Computed values

Ge-substituted GaSb (F-43m, 1.56% Ge occupancy on the Ga site, 2.7×10²⁰ cm⁻³), periodic dopant array, charge state q = 0, cell fixed to the undoped r2SCAN+rVV10 lattice, no SOC / LAK on r2SCAN geometries (remark: not checked against measurements) / VBM shift upon doping, with host-core alignment: -0.020 eV / band-unfolding weight of the VBM state: 100 % / atom-projected weight of Ge at the valence band edge EV: 0.2 %
Al2Au (Fm-3m, #225), potassium replacing aluminum / RPBE on r2SCAN geometries (remark: not checked against measurements; may not be converged with the cell's size) / solution energy of K relative to bulk K and bulk Al: 3.20 eV